Simulation summary

According to r²SCAN, V_C near the SiO2/4H-SiC(1-100) interface (at a depth of 1.2 Å in the 4H-SiC from interface 2, site bound to 4 Si) (remark: one site in one model; a metastable level in HSE06; the carrier is trapped on other atoms nearby; involves a charge that breaks a bond of the interface's own; the same calculation in HSE06 missed its lab check) has a (-1/-2) charge transition level above the VBM of 4H-SiC of 2.21 eV.